Calculated properties

r2SCAN meta-GGA run on TiCoNi2 (P4/mmm) finished: magnetic moment = 0.21 μ_B/atom
r2SCAN+rVV10 run on Au₃BiIn (No. 14) finished: magnetic moment = 0.00 μ_B/atom
r2SCAN+rVV10 run on Cl₃Tl (No. 63) finished: magnetic moment = 0.00 μ_B/atom
DFT (PBEsol) run on P₅TcW₄ (No. 38) finished: magnetic moment = 0.00 μ_B/atom